Computed values

Compound & Space group & Method & B$_0$ [GPa] \\
\hline
TiMoWAl & P4mm, #99 & GGA-PBEsol & 192 \\
CsYIn2Br5Cl & P1 & GGA-PBEsol & 13 \\
Te$_4$Sb$_3$AsSe$_2$ & Cm, #8 & PET-OMat-S+D3(BJ) (machine-learned potential) & 33 \\
BaPt2In & R-3m & GGA-PBEsol & 63 \\